DFT results

With r²SCAN+rVV10, we obtain for In5Bi3 (I4/mcm, no. 140) an incompressibility of 48 GPa.
With r²SCAN+rVV10, we obtain for Tl2HgTe2 (Pbam, no. 55) an incompressibility of 18 GPa.
Calculations on Cs5Au6 (Cmmm, no. 65) with r2SCAN meta-GGA yield an incompressibility of 18 GPa.
Calculations on MgRu2Sb (Fm-3m, no. 225) with r²SCAN+rVV10 yield an incompressibility of 193 GPa.
With r2SCAN meta-GGA, we obtain for PbBi2Nb2O9 (Cmc21, no. 36) an incompressibility of 66 GPa.
With r2SCAN meta-GGA, we obtain for Th2ScGa2 (P4/mbm) an incompressibility of 80 GPa.
With r²SCAN+rVV10, we obtain for In15IrSe16S8 (Cm, no. 8) an incompressibility of 17 GPa.
Calculations on PrCoSbH (P4/nmm, no. 129) with r2SCAN meta-GGA yield an incompressibility of 81 GPa.
With r2SCAN meta-GGA, we obtain for Cr4Al (I4/mmm, no. 139) an incompressibility of 111 GPa.
Calculations on Ta16GeC8As7 (P-6m2) with r2SCAN meta-GGA yield an incompressibility of 233 GPa.
Calculations on Ni2AuSn4 (R-3m, no. 166) with r2SCAN meta-GGA yield an incompressibility of 101 GPa.
Calculations on BaAu3In3 (Pmmn) with r2SCAN meta-GGA yield an incompressibility of 68 GPa.
With r2SCAN meta-GGA, we obtain for Ho3HfRh4 (P4/mmm) an incompressibility of 137 GPa.
Calculations on Sc2NbAlB8 (P6/mmm, no. 191) with r2SCAN meta-GGA yield an incompressibility of 219 GPa.
With r2SCAN meta-GGA, we obtain for ZrV15P64 (C2, no. 5) an incompressibility of 83 GPa.
With r²SCAN+D4, we obtain for HfTaSe4 (C2/m, no. 12) an incompressibility of 35 GPa.